First-principles data

Within r²SCAN, Cs2PoBr6 (space group Fm-3m, no. 225) is found to have a lowest optical phonon frequency at Γ (imaginary shown as negative) of 23.87 cm-1, an average ε_∞ of 3.555, a zero-frequency electronic refractive index (directional average) of 1.886 and a refractive index difference n_e − n_o of 0.000.

Within PBEsol, Ta3TiCr2Pt2 (space group I4mm, no. 107) is found to have a lowest optical phonon frequency at Γ (imaginary shown as negative) of 57.86 cm-1.

InAl3SbAs3 (space group Pmm2, no. 25) was studied in MACE-MPA-0 (machine-learned potential), where its lowest optical phonon frequency at Γ (imaginary shown as negative) equals 56.70 cm-1.

Within PET-OMAD-S (machine-learned potential), Zn2SnTe4 (space group I-42m, no. 121) is found to have a lowest optical phonon frequency at Γ (imaginary shown as negative) of 55.70 cm-1.

Within LDA, gamma-TiAl (uniaxial [110] strain of +2.25%) is found to have a lowest optical phonon frequency at Γ (imaginary shown as negative) of 264.4 cm-1.

Within PET-OMat-S (machine-learned potential), Ni2CoSn (space group F-43m, no. 216) is found to have a lowest optical phonon frequency at Γ (imaginary shown as negative) of 157.1 cm-1.

Within PET-OMat-S (machine-learned potential), Sc2CrNi9 (space group P4/mmm) is found to have a lowest optical phonon frequency at Γ (imaginary shown as negative) of 93.33 cm-1.

Within PBEsol, Mn7Sn (space group I4/mmm) (remark: not the ground state; doubtful) is found to have a lowest optical phonon frequency at Γ (imaginary shown as negative) of 141.9 cm-1.

Pd2PtNi9 (space group P4/mmm) was studied in EAM (force field), where its lowest optical phonon frequency at Γ (imaginary shown as negative) equals 81.12 cm-1.

Within PET-OMat-S (machine-learned potential), Fe4Ni5Pt (space group Amm2, no. 38) is found to have a lowest optical phonon frequency at Γ (imaginary shown as negative) of 100.8 cm-1.

CuIn2BiSe2 (space group I-4m2, no. 119) was studied in LDA, where its lowest optical phonon frequency at Γ (imaginary shown as negative) equals 20.83 cm-1.

C24H12B2N4S4 (space group P-1, no. 2) was studied in LDA, where its lowest optical phonon frequency at Γ (imaginary shown as negative) equals 34.53 cm-1.

Hf2FeIr2NiAl2 (space group P-4m2, no. 115) was studied in PET-OMat-S (machine-learned potential), where its lowest optical phonon frequency at Γ (imaginary shown as negative) equals 90.98 cm-1.

Within PET-OMat-S (machine-learned potential), Zr8FeCoZn2 (space group I4/mmm, no. 139) is found to have a lowest optical phonon frequency at Γ (imaginary shown as negative) of 59.84 cm-1.

Ba5Mg (space group P-62m, no. 189) was studied in HSE06, where its lowest optical phonon frequency at Γ (imaginary shown as negative) equals 27.78 cm-1.

SnC (space group R3m, no. 160) was studied in PBEsol, where its lowest optical phonon frequency at Γ (imaginary shown as negative) equals 13.60 cm-1.